Simulation summary

Within r2SCAN ΔSCF on r2SCAN+rVV10 geometries, a surface Mg atom (bonded to 5 O, and to Cl of the adsorbate; level with the adsorbate-free surface's top heavy atom; one of 2 alike) beside intact adsorbed AlCl3 on bare MgO(100) (coverage 0.71 per nm²) (remark: its lab check passed, but had no case like this; its calibration, in a metal, may not carry over) is found to have an E_B(Mg 2p3/2) (adsorbate-free surface E_vac = 0, calibrated to one experimental line) of 53.92 eV.